DFT results

According to rev-vdW-DF2, N2O on Ru(0001) with one hcp-hollow O per four surface Ru atoms in a (2×2) arrangement (non-dissociative adsorption, θ = 0.99 nm⁻²) (remark: at best metastable, as a reacted form is lower in r2SCAN+rVV10) has a shortest bond from adsorbate N to surface Ru of 2.03 Å.